Calculated properties

fluorinated rutile SnO2(110), with 9.3 F per nm², reaction Sn* + 4 F* + PMe3(g) → Sn vacancy + SnF4(PMe3)(g) at a top Sn atom (originally bonded to 5 O and 1 F), 1.29 nm² cell; ωB97M-V//r2SCAN+rVV10 (remark: not checked against measurements; sensitive to the slab's thickness); overall reaction energy per atom removed 4.57 eV
h-BN (P63/mmc), C on N's site next to interstitial H, at the measured lattice, charge -1, spin 1/2, about C3v symmetry, nucleus: N with 3 B at 1.43 to 1.48 Å, 2.3 Å from the atom with the most spin, mean of 3 alike; DD-PBE0 on HSE06 geometries (remark: this charge is never the stable one); isotropic ¹⁴N hyperfine coupling a 3.69 MHz; axial ¹⁴N hyperfine coupling b (A∥ = a + 2b) 0.91 MHz; quadrupole coupling eQVzz/h of ¹⁴N -0.40 MHz; net spin on the atom (in its Voronoi cell) 0.018 electrons
a single Al adatom at a close-packed step of Pt(100); transition-state theory on PBEsol with r2SCAN+rVV10's prefactor (remark: the same calculation in r2SCAN+rVV10 missed its lab check on barriers); rate per path of descending the step by a hop (25 °C) 7.1e-10 s⁻¹; rate per path of descending the step by a hop (100 °C) 1.9e-05 s⁻¹; rate per path of descending the step by a hop (250 °C) 2.2 s⁻¹; rate per path of descending the step by a hop (400 °C) 1400 s⁻¹
wurtzite AlN (P63mc), B on Al's site next to Y on Al's site, charge +1, spin 1/2, about Cs symmetry, nucleus: Al with 4 N at 1.85 to 1.91 Å, 1.91 Å from the atom with the most spin, mean of 2 alike; PBEsol on HSE06 geometries (remark: the isotropic part lacks core polarization); isotropic ²⁷Al hyperfine coupling a -21.5 MHz; axial ²⁷Al hyperfine coupling b (A∥ = a + 2b) 1.04 MHz
α-cristobalite SiO2(101) with a single-silanol surface concentration of 4.9 × 10¹⁴ cm⁻², reaction Al-O-H* + TiCl4 → Al-O-TiCl3* + HCl (next cycle's ligand exchange; following O-H* + AlMe3 → O-AlMe2* + CH4 and then O-AlMe2* + H2O → O-AlMe(OH)* + CH4 and then O-AlMe(OH)* + H2O → O-Al(OH)2* + CH4; the grafted Al is bonded to one O and one OH of the surface), 1.63 nm² cell; r2SCAN+rVV10 (remark: the starting surface has a lower form); zero-point correction to the activation barrier (from the adsorbed state) -0.15 eV; zero-point correction to the transition-state energy (relative to the separated reactants) -0.10 eV; zero-point correction to the adsorption energy before reaction 0.05 eV; zero-point correction to the reaction energy (from the separated reactants to the separated products) -0.10 eV
amorphous indium gallium zinc oxide with an atomic ratio of In:Ga:Zn = 2:2:1, O atom (neighbours Zn at 1.99 Å (which has 4 O), In at 2.12 Å (5 O), In at 2.21 Å (5 O), In at 2.25 Å (6 O)), defect-free, quenched sample 5, 1 eV broadening, energy scale calibrated to ZnO's measured peak; LAK with a full core hole on r2SCAN geometries (remark: not checked against measurements; a learned potential made the glass); peak cross-section of the O K-edge absorption (1st of 3 peaks) 0.98 Mb; peak cross-section of the O K-edge absorption (2nd of 3 peaks) 1.18 Mb; peak cross-section of the O K-edge absorption (3rd of 3 peaks) 0.49 Mb
amorphous In-Ga-Zn oxide (In:Ga:Zn = 5:1:6), In atom (bonded to 5 O; 3.48 Å from the defect) at interstitial H (charge -1; as H on metal; nearest metals Zn at 1.7 Å, In at 1.9 Å, Zn at 2.2 Å, Zn at 3.3 Å and In at 3.5 Å); r2SCAN (remark: not checked against measurements; a learned potential made the glass; usually not the lowest form at this charge; without the cell's charged background, about 0.2 eV higher per unit of positive charge; with the core hole its sign may differ); initial-state In 1s binding-energy shift (relative to its element's mean in the defect-free film) 0.12 eV; initial-state In 1s binding-energy shift (relative to the same atom without the defect) 0.10 eV
amorphous InGaZnO4 (cooled at 3 K/ps), O atom (bonded to 2 Ga and 2 Zn; 2.71 Å from the defect) at interstitial H (charge -1; as H on metal; nearest metals Zn at 1.6 Å, Ga at 1.7 Å, Zn at 3.0 Å, Ga at 3.2 Å and In at 3.3 Å); r2SCAN (remark: not checked against measurements; a learned potential made the glass; usually not the lowest form at this charge; without the cell's charged background, about 0.2 eV higher per unit of positive charge; with the core hole its sign may differ); initial-state O 1s binding-energy shift (relative to its element's mean in the defect-free film) 0.28 eV; initial-state O 1s binding-energy shift (relative to the same atom without the defect) 0.15 eV
wurtzite GaN (P63mc), Cr on Ga's site, charge -1, spin 2, about C3v symmetry, nucleus: N with 3 Ga at 1.89 to 1.91 Å and 1 Cr at 2.10 Å, 2.1 Å from the atom with the most spin, mean of 3 alike; r2SCAN on HSE06 geometries (remark: in a test radical the isotropic part was over 25% off the all-electron value); isotropic ¹⁴N hyperfine coupling a 0.84 MHz; axial ¹⁴N hyperfine coupling b (A∥ = a + 2b) -0.35 MHz
bare (110) face of InP, N atom (in C6H18N3Sn; bonded to 2 C and Sn, and to In of the surface; one of 2 alike) of reacted Sn(NMe2)4 (split into C6H18N3Sn (on In) and C2H6N (on P)), coverage 0.68 per nm²; r2SCAN+rVV10 (remark: other products may be lower); shortest bond length N-C 1.47 Å; longest bond length N-C 1.48 Å; bond length N-Sn 2.36 Å; bond length N-In (to the surface) 2.23 Å; height above the adsorbate-free surface's top heavy atom 1.9 Å
amorphous gallium zinc oxide with an atomic Ga:Zn ratio of 5:1, Ga atom (bonded to 4 O; 3.53 Å from the defect) at an O vacancy holding one H (charge +1; as H on metal; the missing O was bonded to 3 Ga; nearest metals Ga at 1.8 Å, Ga at 2.3 Å, Ga at 3.1 Å, Zn at 3.1 Å and Ga at 3.5 Å); HSE06 on r2SCAN geometries (remark: such values missed their lab check; a learned potential made the glass); quadrupole coupling C_Q of ⁷¹Ga -23.5 MHz
GeO2 with an amorphous structure, reaction Ge-O + HCl → Ge-Cl + H-O of one molecule with one Ge-O bond, at one 1.74 Å bond picked as typical, with the attacked Ge bonded to 4 O, and the leaving O to 2 Ge at an angle of 127° to the bond; r2SCAN+rVV10 (remark: a learned potential made the glass; other bonds change too; rough, as the saddle's unstable mode wasn't resolved; the attacked bond doesn't fully break; a higher saddle may lie on the way); zero-point correction to the transition-state energy (relative to the free gas and the empty glass) 0.14 eV
amorphous indium gallium zinc oxide with an atomic ratio of In:Ga:Zn = 1:4:1, Ga atom (bonded to 4 O at 1.80 to 1.89 Å), defect-free, quenched sample 6; r2SCAN (remark: such values missed their lab check; a learned potential made the glass; the sign means little, as η is near 1); quadrupole coupling C_Q of ⁷¹Ga 11.1 MHz; field-gradient asymmetry η 1
tetragonal SrTiO3 (I4/mcm), Ru on Ti's site, charge +1, spin 3/2, about C1 symmetry, nucleus: O with 1 Ru at 1.95 Å, 1 Ti at 1.98 Å and 2 Sr at 2.68 to 2.69 Å, 1.95 Å from the atom with the most spin; HSE06 (remark: some of the distortion may be the host's own); isotropic ¹⁷O hyperfine coupling a -2.00 MHz; axial ¹⁷O hyperfine coupling b (A∥ = a + 2b) 3.40 MHz; quadrupole coupling eQVzz/h of ¹⁷O -4.19 MHz; field-gradient asymmetry η 0.02; net spin on the atom (in its Voronoi cell) 0.113 electrons; net s spin on the atom (in its PAW sphere) 0.001 electrons
isolated Pt atom adsorbed at the B-type ledge of Co(0001) (triangular microfacet geometry); r2SCAN+rVV10 (remark: this method missed its lab check on metal adatoms; the adatom is metastable, as it's lower once it enters or rearranges the surface); adsorption energy at the step's foot, from the free atom (negative if bound) -6.396 eV
solid tungsten formation via WBr5(g) + 5/2 H2O(g) → W(s) + 5/4 O2(g) + 5 HBr(g); CCSD(T) with measured sublimation enthalpies; reaction enthalpy at 298 K 6.50 eV
Ru(CH2CHCHCH2)(CO)3(ads) → Ru(CH2CHCHCH)(CO)3(ads) + H(ads) on Ru(0001) at a H precoverage of 10.1 nm⁻², 1.59 nm² cell; RPBE//rev-vdW-DF2 (remark: the search may have missed a lower arrangement of the layer); energy of the transition state relative to the gas-phase reactant -0.14 eV; energy of the transition state less that on the clean surface, both relative to the gas 1.13 eV
elementary step SiH2* + * → SiH* + H* on Rh(100); harmonic transition-state theory on r2SCAN+rVV10//rev-vdW-DF2 (remark: the same calculation in rev-vdW-DF2 missed its lab check on barriers; no saddle, as the path falls straight to the products; a reactant or product has no intact minimum); log10 of the backward rate constant in s⁻¹ (300 °C, per site at unit coverages) -3.2
thermal ALD of MoSi2 on Mo/Si-terminated tetragonal MoSi2(110) from MoCl4, then Si2H6, doses: 10 Pa for 2 s then 100 Pa for 10 s, with 5 s purges; a mean-field microkinetic model on r2SCAN+rVV10//rev-vdW-DF2 (worse than guessing on published processes) (remark: this model missed its lab check; a dose's limit may be the assumed depth at some temperatures); lowest temperature of the ALD window (scanned from 50 to 400 °C) 250 °C
baddeleyite-type hafnium dioxide, carbon–magnesium complex (C_O–Mg_Hf), charge 0, spin 1, on the O site with 3 Hf at a mean 2.08 Å, about C1 symmetry, nucleus: Hf with 6 O at 2.03 to 2.28 Å and 1 C at 2.47 Å, 2.47 Å from the atom with the most spin; HSE06 (remark: the ground state is unsure; the isotropic part lacks core polarization); principal ¹⁷⁷Hf hyperfine value (smallest in size) 44.4 MHz; principal ¹⁷⁷Hf hyperfine value (middle in size) 44.6 MHz; principal ¹⁷⁷Hf hyperfine value (largest in size) 58.8 MHz
alpha-aluminium oxide (R-3c), sodium at the aluminum position (Na_Al), net spin 1 μB at charge -1 and 0 μB at charge -2; HISS (remark: this method missed its lab check); transition level above valence band (-1/-2) 1.99 eV; transition level below conduction band (-1/-2) 7.46 eV
antiparallel bilayer in AbC AcB stacking made of CdI2-type ZnCl2 lying on PtS2, sites lettered from the bottom, anions in capitals, strained to a common lattice; LDA (remark: not checked against measurements); interlayer spacing between the facing atomic planes 2.913 Å; electrostatic potential step (vacuum above minus below) 257.0 mV; interlayer shear mode of rigid layers 18.5 cm-1; interlayer breathing mode of rigid layers 31.4 cm-1
MoO2I2* → MoOI2* + O* on Mo(321) precovered with 12.6 NH/nm², 1.11 nm² cell; rev-vdW-DF2 (remark: the barrier may be too high, as the path starts above the reactants' lowest state; the layer rearranges into a higher form than its reference, and a lower one may exist); Mo-O distance in the transition state (breaking bond) 2.57 Å; magnitude of the transition state's imaginary frequency (rigid slab) 56 cm-1; net Bader charge on the adsorbate in the transition state -1.55 e; zero-point correction to the forward barrier -0.01 eV
gas-phase dissociation RhCp(vtms)(CO)⁺ → RhCp(CO)⁺ + SiMe3(vinyl), vtms: vinyltrimethylsilane; ωB97M-V//ωB97X-D3(BJ) (remark: not checked against measurements); dissociation energy at 0 K 1.95 eV